According to GGA-PBEsol, monoclinic Ca3N4SeSr5 in No. 8 (remark: doubtful: the cell and its end members may not have kept one structure) has a mixing enthalpy with respect to F-43m Ca8N4Se and F-43m Sr8N4Se of -17.61 meV/atom.
According to r²SCAN, rhombohedral Ca2N4SeSr6 in No. 160 has a mixing enthalpy with respect to F-43m Ca8N4Se and F-43m Sr8N4Se of -0.863 meV/atom.